Calculated properties

| crystal | symmetry | functional | result |
|---|---|---|---|
| hexagonal P1 Rh6 Si3 Y1 | P-6m2 | r2SCAN | net magnetic moment 0.0 μB per atom |
| tetragonal Ce1 N2 Te1 Th1 | P4/nmm | r2SCAN | calculated band gap 0.8 eV |